compound & symmetry & method & result \\
\hline
C$_{6}$H$_{4}$Cl$_{2}$N$_{2}$NiO & P2/c & r²SCAN+rVV10 & hole density-of-states effective mass 4.7 m_0; hole effective density of states (Nv) at 300 K 2.6e+20 cm^-3; VB1–VB2 splitting in the spin channel of the VBM 0.28 eV \\
La₃ZnAlS₇ & P6₃ & r²SCAN shifted to the HSE06 gap & direct-transition absorption onset at α = 1 × 10⁴ cm⁻¹ 3.61 eV; computed onset–gap separation (E$_{onset}$ − E$_{gap}$) 0.29 eV; direct-transition absorption onset at α = 10 × 10⁴ cm⁻¹ 4.05 eV; linear absorption coefficient (direct transitions, 589 nm) 0.00 per μm; ideal solar cell efficiency for a 0.5 μm thick absorber with direct absorption only 0.7 % \\